DFT results

According to hybrid DFT (HSE06), N-substituted O site in an a-HfO$_{2}$ layer stack contacted by TiN(001) electrodes (in a-HfO$_{2}$, 8.6 Å from the outermost atomic plane of the electrode at interface 1, coordinated by 3 Hf, 8.6×10¹³ cm⁻²) (remark: one site in one model) has a charge state at the electrode Fermi level of -1 e, an electrons donated by the defect to the electrode (Bader) of -0.43, a shortest bond distance from the N atom, to a neighboring Hf of 2 Å and a Bader partial charge of N of -1.75 e.